{"formula": "D03 WTa3", "xc": "DFT-PBEsol", "remark": "doubtful: it includes the strain energy of another functional's geometry", "alloy formation energy referenced to the Im-3m phases of tantalum and tungsten [meV atom⁻¹]": -44.70}